rev-vdW-DF2 run on bare GaN(10-10), ordered monolayer of the carboxylic acid C11H5F17O2 (R-COOH → RCOO* + H*, R = 1H,1H,2H,2H-perfluorodecyl, H* on a surface anion), 2.03 molecules per nm², 1 per cell (remark: this kind of calculation missed its lab check; such changes were mostly too negative) finished: WF shift vs. uncoated substrate (flat-band vacuum-level step) = -0.42 eV